First-principles data

| Formula | Symmetry | Theory | Result |
|---|---|---|---|
| Ba6GeO2 | C2/m | r2SCAN+rVV10 | Ba–O nearest-neighbor distance 2.50 Å; Ba–Ge nearest-neighbor distance 3.28 Å |
| ScAlF6 | R-3 | r2SCAN meta-GGA | G-modulus 38.8 GPa; Young's modulus 72.3 GPa; Poisson's ratio -0.07; theoretical density 2.96 g cm⁻³; inverse volume compressibility 15.8 GPa; elastic anisotropy (universal index) 3.4 |
| KCr(C2O4)2·2H2O | C2/m | r2SCAN+U | H–O nearest-neighbor distance 0.99 Å; C–O nearest-neighbor distance 1.22 Å; Cr–O nearest-neighbor distance 1.97 Å; K–O nearest-neighbor distance 2.91 Å |
| Rb3TlCl6 | P21/c | r2SCAN+rVV10 | G-modulus 8.7 GPa; Young's modulus 22.7 GPa; Poisson's ratio 0.30; theoretical density 3.65 g cm⁻³; inverse volume compressibility 19.0 GPa; elastic anisotropy (universal index) 0.12 |
| Sr3Ir2In2 | Pbcm | r2SCAN meta-GGA | mean atoms-in-molecules (AIM) charge on Sr 1.30 e; mean atoms-in-molecules (AIM) charge on Ir -1.65 e; mean atoms-in-molecules (AIM) charge on In -0.30 e |
| Sr3NpZr2N6 | C2/m | r2SCAN meta-GGA | theoretical band gap 0.0 eV |
| Y2Ir2Ag | Immm | r2SCAN meta-GGA | Y-4d N(EF) per eV per Y atom 0.37; Ir-5d N(EF) per eV per Ir atom 0.49; Ag-4d N(EF) per eV per Ag atom 0.10 |
| Ni3GeSe2S2 | C2 | r2SCAN meta-GGA | mean atoms-in-molecules (AIM) charge on Ni 0.54 e; mean atoms-in-molecules (AIM) charge on Ge 1.07 e; mean atoms-in-molecules (AIM) charge on Se -0.55 e; mean atoms-in-molecules (AIM) charge on S -0.80 e |
| TiNbAuAl | Pmmm | r2SCAN meta-GGA | electronic density of states at the Fermi level N(EF) 0.68 per eV per atom |
| Ba2LaUO6 | R-3 | r2SCAN+U shifted to the HSE06 gap | ordinary refractive index at 589 nm 2.03; refractive index for 589 nm light polarised parallel to the c-axis 2.00 |
| FeRhI6 | P-31m | HSE06 hybrid DFT | theoretical direct gap Eg^dir 1.70 eV; theoretical Eg (with SOC) 1.39 eV |
| AuSnP2 | C2/m | r2SCAN meta-GGA | theoretical Eg (with SOC) 0.00 eV |
| ErFe4Al8 | I4/mmm | r2SCAN meta-GGA | Er 5d electron count per atom (filled states) 2.5; band center ε_5d − EF of occupied Er states -2.62 eV; Fe 3d electron count per atom (filled states) 6.9; band center ε_3d − EF of occupied Fe states -2.28 eV; Al 3p electron count per atom (filled states) 2.3; band center ε_3p − EF of occupied Al states -3.85 eV |
| CsTlSbF5 | Cmcm | r2SCAN meta-GGA | energy separation ΔE to the next valence band 0.00 eV |
| Ba2AuPaTe5 | Cmc21 | r2SCAN+rVV10 | hull distance 0.0 meV per atom; atomisation energy per atom 4.40 eV/atom; theoretical density 7.15 g cm⁻³; DFT+SOC formation energy -1.337 eV/atom |
| Sc3Pd2Si4 | C2/m | r2SCAN meta-GGA | unscreened Drude plasma energy 3.16 eV; minimum unscreened plasma energy over polarizations 2.22 eV; ħω of the lowest plasmon 16.79 eV; solar absorptance αs (opaque) 47 %; daylight transmittance of a 10 nm film 25 %; width of the hyperbolic region 0.00 eV |
| Cs2BiSb2 | Fmmm | r2SCAN+rVV10 | electron density-of-states effective mass 3.4 m₀; effective density of states in the conduction band at 300 K 1.6e+20 cm⁻³; E_CB2 − E_CB1 0.01 eV; effective hole mass 0.51 m₀; density of states effective mass of holes 0.48 m₀; valence band effective density of states Nv at 300 K 8.4e+18 cm⁻³ |
| ilmenite-type CuVO3 | R-3 | r2SCAN meta-GGA | mh* (ab plane) 4.2 m₀; hole effective mass along the c axis 4.9 m₀ |
| CePaN2Te | I4mm | r2SCAN meta-GGA | average electron effective mass 0.86 m₀ |
| CaNp4O12 | C2/m | r2SCAN meta-GGA | me*[010] 1.8 m₀; effective electron mass in the c direction 6.2 m₀ |
| ZrNb2Pd9 | I4/mmm | r2SCAN meta-GGA | V/N 16 Å3/atom |
| CaY3Ir | P21/m | r2SCAN meta-GGA | mean Bader atomic volume of calcium 20.8 Å^3; mean Bader atomic volume of yttrium 30.3 Å^3; mean Bader atomic volume of iridium 41.0 Å^3 |
| ScRh3 | Pm-3m | r2SCAN meta-GGA | imaginary part of the interband dielectric function at 0.5 eV 23; imaginary part of the interband dielectric function at 0.75 eV 45; imaginary part of the interband dielectric function at 1 eV 79; imaginary part of the interband dielectric function at 1.25 eV 79; imaginary part of the interband dielectric function at 1.5 eV 62; imaginary part of the interband dielectric function at 2 eV 21 |
| Ti3WN4 | Pm-3m | r2SCAN meta-GGA | L* value 93; CIELAB a* -2; CIE 1976 b* coordinate 15; C* (CIELAB color) 15 |
| Ca2Pt2InSn3 | Cm | r2SCAN meta-GGA | ε1 at 633 nm 1.4; absorptive part ε2 of the complex permittivity for 633 nm light 19 |
| La3Zn4Ga2 | C2/m | r2SCAN meta-GGA | Vzz(Ga) 3.76 ×10²¹ V/m²; Ga-site field-gradient asymmetry parameter 0.10; Ga quadrupolar coupling constant CQ (absolute value) 15.5 MHz; highest ν_NQR(Ga) 7.78 MHz |
| YbFe(OH)2Cl2 | Cm | r2SCAN+U+rVV10 | formation energy -1.8 eV/atom |
| MgZr4Ag | P4/mmm | r2SCAN meta-GGA | resistivity × MFP, worst axis 21.2 ×10⁻¹⁶ Ω m² |
| La4Ni2Ru | I-42d | r2SCAN meta-GGA | G-modulus 10.8 GPa; Young's modulus 30.4 GPa; Poisson's ratio 0.40; theoretical density 7.29 g cm⁻³; inverse volume compressibility 51.1 GPa; elastic anisotropy (universal index) 1.8 |
| CaMg2Ge | P4/nmm | r2SCAN meta-GGA | imaginary part of the interband dielectric function at 3 eV 9.9; imaginary part of the interband dielectric function at 5 eV 4.4 |
| Ba3Ru2OsO9 | R-3m | r2SCAN meta-GGA | P(EF) -43 % |
| La2Zn2Sn | Cmmm | r2SCAN meta-GGA | closest Zn–Zn contact distance 2.52 Å; Zn–Sn nearest-neighbor distance 2.78 Å; closest La–La contact distance 3.16 Å |